Simulation summary

According to PBEsol, TiSi$_{3}$O$_{8}$ in No. 156 has a formation energy per atom of -2.90 eV per atom.

At the PBEsol level, Rb$_{4}$TiPtF$_{12}$ in No. 164 shows a formation energy per atom of -2.71 eV per atom.

At the PET-MAD-S 1.6 (machine-learned potential) level, D022 VAl$_{3}$ (+2.4% (001) biaxial strain) shows a strain energy per atom of 16.82 meV per atom and a mean in-plane stress (negative in compression) of 7.505 GPa.

According to PBE, V$_{2}$MnB$_{2}$ in No. 58 has a formation energy per atom of -0.68 eV per atom.

At the HSEsol level, a free-standing 2D crystal of TiSnS$_{4}$ shows an IP of 7.03 eV.

In the lab, HfSi (FeB type, Pnma) shows a density of 10.27 g/cm³. According to PBEsol, HfSi in No. 194 has an a-axis lattice constant of 3.683 angstrom, a unit-cell parameter c of 6.629 angstrom, a calculated density of 8.810 g/cm³, an average nearest-neighbor distance ⟨d$_{NN}$⟩ of 2.696 angstrom, a smallest first-neighbour distance of silicon of 2.696 angstrom and a distance from Si to its farthest first-shell neighbor of 2.696 angstrom.

At the LDA level, MoFe2B4 in Immm (+2.25% biaxial strain in the (100) plane) shows a net magnetic moment μ of 0.20 Bohr magnetons per atom.

At the rVV10 level, KO$_{3}$Br in No. 160 ([0001]–[11$\bar{2}$0] shear strain: +3%) shows an electron effective mass m* of 0.70 m0.

According to PBE+D3(BJ), BiSbSTe$_{2}$ in No. 8 (-0.8% (100) biaxial strain) has an a-axis lattice constant of 19.76 angstrom, a unit cell dimension b of 4.160 angstrom, a unit-cell parameter c of 7.216 angstrom, a calculated density of 6.975 g/cm³, an average nearest-neighbor distance ⟨d$_{NN}$⟩ of 2.911 angstrom and a smallest first-neighbour distance of sulfur of 2.694 angstrom.

According to WC, Pb3HfNb2O9 in Cmmm (-1% biaxial strain in the (001) plane) has a density of states N(E) averaged over approximately E$_{F}$ ± 0.4 eV of 0.303 states/eV per atom, a strain energy per atom of 3.350 meV per atom and a mean in-plane stress (negative in compression) of -4.184 GPa.

At the SevenNet-l3i5 (machine-learned potential) level, NaLi$_{2}$F$_{3}$ in No. 139 shows a B$_{0}$ of 54 GPa.

According to PBE, TiHf2NbO8 in P2 (+1.5% uniaxial strain along [010]) (remark: doubtful: the average over energy may be far from the value at the Fermi level itself, and can even change the other way) has a density of states N(E) averaged over approximately E$_{F}$ ± 0.4 eV of 0.316 states/eV per atom and a spin polarization P close to the Fermi level of 59.12 %.